DFT results

When BiTiO3 (R3m) is calculated with MACE-MPA-0 (machine-learned potential), the lowest optical phonon at the zone centre (negative if imaginary) is 98.11 cm⁻¹.